[PBE+D3(BJ)] GaS [P-6m2], +1.5% biaxial strain in the (0001) plane: energy difference ΔE with respect to the unstrained lattice = 3.655 meV/atom, half-trace of the in-plane stress tensor (compression negative) = 1.913 GPa